## Ba$_2$Cu$_2$Se$_3$ (P$\bar{1}$)
r2SCAN meta-GGA results
E$_f$: -1.38 eV atom⁻¹

## Cs2Cu2TiTe4 (C222)
r2SCAN meta-GGA results
V/N: 33.0 Å3/atom

## Sr3NiO4 (Pmmm)
r2SCAN meta-GGA results
V/N: 14.9 Å3/atom

## Cu$_2$BeGeSe$_4$ (I$\bar{4}$)
r2SCAN+rVV10 results
modulus of rigidity: 37 GPa
modulus of elasticity: 94 GPa

## half-Heusler YPdSb (F$\bar{4}$3m)
r2SCAN meta-GGA results
modulus of rigidity: 48 GPa
modulus of elasticity: 123 GPa

## AgGeSiTe$_4$ (C2)
r2SCAN+rVV10 results
crystal density: 5.67 g/cm3
energy relative to the most stable decomposition products: 44 meV/atom
cohesive energy per atom: 3.18 eV atom⁻¹
density of states at the Fermi energy: 0.19 per eV per atom

## Al$_2$ZrS$_5$ (P3m1)
r2SCAN+rVV10 results
E$_f$: -1.44 eV atom⁻¹

## Ni2NbSn (Fm-3m)
r2SCAN meta-GGA results
crystal density: 9.40 g/cm3
energy relative to the most stable decomposition products: 88 meV/atom
cohesive energy per atom: 4.95 eV atom⁻¹
density of states at the Fermi energy: 0.51 per eV per atom
experimental value: density = 9.34 g/cm³ (AlCu2Mn type, powder, X-ray density)